First-principles data

Q: What does PET-OMAD-S+D3(BJ) (machine-learned potential) give for Sb₄Se₂STe₃ (P1, no. 1)?
A: The alloy formation enthalpy from the P1 parent compounds Sb₄S₃Te₃ and Sb₄Se₃Te₃ is 1.186 meV atom⁻¹.